We ran HSE06 on the (010) surface of In2Ga2BAs5 (Cm) (4.0 Å film) and found that its EA is 3.55 eV.